DFT results

perovskite SrZrO3 with 2 Y substituting for Sr and 1 Sr vacancy per 8 formula units, lowest arrangement found, stress-free, space group Pm, pseudocubic axes a ≤ b ≤ c / DFT-LDA (remark: not checked against measurements; includes local shifts around the defects) / avg. Zr polar shift ∥ a: 0.040 angstrom / polar displacement parallel to b averaged over zirconium sites: 0.000 angstrom / average polar shift of Zr in the c direction: 0.042 angstrom / point-charge polarization with formal ionic charges: 13.6 μC/cm2
perovskite superlattice with SrZrO3 and BaZrO3 layered parallel to the (111) plane, 1 and 1 cation planes in turn, stress-free, space group Pmn21, pseudocubic axes a ≤ b ≤ c / r2SCAN+rVV10 (remark: not checked against measurements) / avg. Zr polar shift ∥ a: 0.000 angstrom / polar displacement parallel to b averaged over zirconium sites: 0.010 angstrom / average polar shift of Zr in the c direction: 0.010 angstrom
perovskite BaZrO3 with 2 Na for Ba and 1 O vacancy in 8 formula units, lowest arrangement found, stress-free, space group Pmm2, pseudocubic axes a ≤ b ≤ c / DFT-LDA (remark: not checked against measurements; its symmetry isn't settled; includes local shifts around the defects) / avg. Zr polar shift ∥ a: 0.024 angstrom / polar displacement parallel to b averaged over zirconium sites: 0.000 angstrom / average polar shift of Zr in the c direction: 0.000 angstrom